pristine Co(0001), surface Co atom (bonded to 9 Co, and to W of the adsorbate; level with the adsorbate-free surface's top heavy atom) beside the adsorbed product of the step WF5* → WF4* + F* (earlier: WF6 dissociates at its bond to F), surface concentration Γ = 1.19 nm⁻² by RPBE ΔSCF on r2SCAN+rVV10 geometries (remark: its lab check passed, but had no case like this; its calibration, in a metal, may not carry over; the product may have lower forms; about the mean of a spin-split line) => binding energy of the Co 2p3/2 photoemission line (zero at the Fermi level, calibrated using one measured line) 778.72 eV
uncovered (111) face of CoSi$_2$ with a terminal silicon–cobalt–silicon trilayer, surface Co atom (bonded to 7 Si, and to Sn of the adsorbate; 0.5 Å below the adsorbate-free surface's top heavy atom) beside reacted SnCl4 (split into Cl2Sn (on Co and Si) and 2 × Cl (on Co and Si)), surface concentration Γ = 0.91 nm⁻² by RPBE ΔSCF on r2SCAN+rVV10 geometries (remark: its lab check passed, but had no case like this; its calibration, in a metal, may not carry over; other products may be lower) => binding energy of the Co 2p3/2 photoemission line (zero at the Fermi level, calibrated using one measured line) 778.82 eV